Computed values

1. Ni2Mn3O8 (space group Cmce): PBE+U energy of formation -1.59 eV per atom
2. LaLuO3 (lanthanum lutetium oxide) (space group P21/m): RPBE (remark: doubtful: it includes the strain energy of another functional's geometry) energy of formation -3.39 eV per atom
3. LuSbAs (space group C2): PET-OMat-S (machine-learned potential) energy of formation -0.73 eV per atom
4. Ca3LaSi8 (space group P-4m2): PET-OMat-S (machine-learned potential) energy of formation -0.44 eV per atom
5. Sn2GeO3 (space group P-6m2): PBEsol energy of formation -0.76 eV per atom
6. InGaAlP3 (space group P3m1): r2SCAN (remark: doubtful: it includes the strain energy of another functional's geometry) energy of formation -0.52 eV per atom
7. ordered LaSb0.25As0.75 (space group Pm-3m): PET-MAD-S 1.6 (machine-learned potential) energy of formation -1.71 eV per atom
8. ordered GaSe0.5S0.5 (space group Pmn21): MACE-MPA-0 (machine-learned potential) energy of formation -0.55 eV per atom
9. NbW (space group Pm-3m): rSCAN (remark: doubtful: it includes the strain energy of another functional's geometry) energy of formation -0.04 eV per atom
10. Pd3Li3Al2 (space group Pmm2): PET-OMat-S (machine-learned potential) energy of formation -0.53 eV per atom
11. IrPt3Ge2Si2 (space group Pm): PBE energy of formation -0.57 eV per atom
12. NiRhCo2 (space group P3m1): SevenNet-l3i5 (machine-learned potential) energy of formation 0.03 eV per atom